Computed values

Compound & Symmetry & System & Method & Remark & Result \\
\hline
CdZnTe2 & P3m1 & -2% uniaxial strain along [11-20] & r²SCAN & - & CBM effective mass 0.10 m_0 \\
rhombohedral MgGeN₂ & R3m, #160 & +2% biaxial strain in the (0001) plane, other dimensions held & GGA-PBE & without LO-TO splitting & highest optical phonon frequency at Γ 773 1/cm \\
monoclinic GaInO₃ & C2/m, #12 & -1% uniaxial strain along [010] & GGA-PBEsol & - & elastic strain energy 0.846 meV per atom; axial stress under uniaxial loading (tensile positive) -2.214 GPa \\
cubic La₃ScBr₃ (lanthanum scandium bromide) & Pm-3m, #221 & - & PET-OMat-S (machine-learned potential) & - & aggregate compressional wave velocity VP 3.482 km/s; polycrystalline transverse sound velocity 1.935 km/s; Debye characteristic temperature from elastic data 197.2 K \\
tetragonal intermetallic Y₂CoAl₈ & P4/mmm, #123 & at 10 GPa & GGA-PBE & - & electronic density of states near the Fermi level (within about 0.4 eV) 0.299 states/eV per atom \\
W2MoS6 & - & sheet & GGA-PBEsol & - & lattice parameter along the a axis 3.144 angstrom; lattice parameter b 16.34 angstrom; nearest-neighbor distance averaged over all atoms 2.395 angstrom; distance between the outermost atomic planes 3.135 angstrom; shortest S nearest-neighbour distance 2.391 angstrom; maximum first-shell bond length around sulfur 2.401 angstrom \\
rhombohedral InAlO₃ (indium aluminum oxide) & R3c, #161 & +1% biaxial strain in the (11-20) plane & GGA-PBE & - & calculated energy gap 2.43 eV \\
HfAl & Pmma & - & GGA-PBE & - & electronic density of states near the Fermi level (within about 0.4 eV) 0.720 states/eV per atom \\